| crystal | space group | case | method | result |
|---|---|---|---|---|
| CaF2 | Fm-3m | W on Ca's site | DFT (r2SCAN) | d_min(W–F), q = +4 1.90 Å; displacement of W from the lattice site in charge state +4 0.03 Å; d_min(W–F), q = +3 1.99 Å; displacement of W from the lattice site in charge state +3 0.03 Å; d_min(W–F), q = +2 2.10 Å; displacement of W from the lattice site in charge state +2 0.00 Å |
| rutile magnesium difluoride | P4₂/mnm, no. 136 | W(Mg) | DD-RSH-CAM | d_min(W–F), q = +1 2.04 Å; displacement of W from the lattice site in charge state +1 0.00 Å; d_min(W–F), q = 0 2.07 Å; displacement of W from the lattice site in charge state 0 0.00 Å; d_min(W–F), q = -2 2.02 Å; displacement of W from the lattice site in charge state -2 0.81 Å |